Calculated properties

Crystal	Symmetry	Functional	Remark	Average distance d_avg from Zr to the 4 nearest atoms [Å]
tetragonal ordered Hf0.5Zr0.25Ti0.25O2	I-4	PBEsol	doubtful	2.035
monoclinic Zr3GeSi2N8	Pm	PBE	-	2.057
ZrSnSi2O8	P1	PBE	-	1.965
monoclinic ZrSiC2	Cm	PBEsol	-	2.192
triclinic Na4ZrSnSe6	P1	PBEsol	-	2.619